Formula; System; Theory; Remark; Result
non-crystalline Al2O3 with 7.2 surface OH groups per square nanometer; "reaction [C4H10O3P]* + Mo(CO)6 → [C4H10O3P]Mo(CO)5* + CO at a full inhibitor layer of butylphosphonic acid (bound by BuPO3H2 + OH* → PC4H10O3* + H2O; 5.4 per nm²), less one molecule per cell,, in-plane cell area 1.11 nm², pressure of the gas 10 Pa"; transition-state theory on r2SCAN+rVV10; "not checked against measurements; no saddle was found; one patch of a glass that a learned potential made; the products lie above the transition state; the reference layer relaxed to a lower form; the slab has a lower form; with estimated vibrations"; log10 of the reaction probability per collision (250 °C) -16.4
F-terminated α-cristobalite SiO2(101) (4.9 F nm⁻²); "etch step (*O)SiF3 + HF(g) + HF(g) → *OH + HF(g) + SiF4(g) (HF breaking the last Si-O back bond, with a second HF as the proton's relay; once the site has reacted with 2 HF), 1.63 nm² supercell"; transition-state theory on HSE06-D3(BJ)//r2SCAN+rVV10; "r2SCAN+rVV10 missed its lab check on barriers; a lower adsorbed state, with the proton already passed, may exist"; "log10 of the rate constant of crossing the barrier in s⁻¹ (from the adsorbed state, 25 °C) -9.6; log10 of the rate constant of crossing the barrier in s⁻¹ (from the adsorbed state, 250 °C) -0.4; log10 of the rate constant of crossing the barrier in s⁻¹ (from the adsorbed state, 600 °C) 4.4"
free-standing rs-ZnO(110) (bulk space group Fm-3m, thickness of 10 cation layers); pristine surface; r2SCAN+rVV10; not checked against measurements; "mean bond length in cation layer 1 (counted from the surface, mean of both faces) 2.072 Å; mean bond length in cation layer 2 (counted from the surface, mean of both faces) 2.105 Å; mean bond length in cation layer 3 (counted from the surface, mean of both faces) 2.132 Å; mean bond length in cation layer 4 (counted from the surface, mean of both faces) 2.127 Å; mean bond length in cation layer 5 (counted from the surface, mean of both faces) 2.129 Å"
anatase TiO2/ZrO2 (001) superlattice; 2 and 2 cation planes in turn, stress-free, space group P21/m, the ideal anatase cell's axes a ≤ b, single domain at 0 K and fixed strain; r2SCAN+rVV10 with PBEsol's Born charges and ε∞; this method missed its lab check; "lowest principal static permittivity 12.9; middle principal static permittivity 28.0; highest principal static permittivity 38.5"
AbA-CbC-stacked bilayer of Janus MoSSe (Se-Mo-S, bottom to top) on WSe2; sites labeled bottom to top, uppercase for anions and lowercase for cations, strained to the same lattice parameter; rev-vdW-DF2 with spin-orbit coupling; not checked against measurements; "valence band maximum relative to the vacuum above (at K) -5.820 eV; share of the valence band maximum on layer 1 from the bottom 99 %; share of the valence band maximum on layer 2 from the bottom 1 %; conduction band minimum relative to the vacuum above (at K) -4.767 eV; share of the conduction band minimum on layer 1 from the bottom 0.00 %; share of the conduction band minimum on layer 2 from the bottom 100 %"
Si-terminated bare CoSi2(111) surface (outermost trilayer Si-Co-Si); "surface Si atom (bonded to 3 Co and 2 Si, and to N of the adsorbate; 0.1 Å above the adsorbate-free surface's top heavy atom; one of 3 alike) beside intact adsorbed Hf(NEtMe)4, areal coverage of 0.91 per square nanometer"; r2SCAN+rVV10; -; "shortest bond length Si-Co 2.27 Å; longest bond length Si-Co 2.29 Å; shortest bond length Si-Si 2.59 Å; longest bond length Si-Si 2.61 Å; bond length Si-N (to the adsorbate) 1.87 Å"
gas-phase ion-pair formation e⁻ + Ir(CO)(CNMe) → Ir(CNMe)⁻ + CO⁺ + e⁻; CNMe: methyl isocyanide; PBE0-D3(BJ)//ωB97X-D3(BJ); "not checked against measurements; includes a large, rough spin-orbit shift"; thermochemical threshold energy at 0 K 15.61 eV
monolayer GeSe (SnS type); under +2% uniaxial strain along the armchair direction, zigzag lattice constant fixed, relaxed from a polar initial structure; PBEsol; not checked against measurements; "2D stress along the armchair axis (positive if tensile) 0.56 N/m; 2D stress along the zigzag axis (positive if tensile) 0.45 N/m"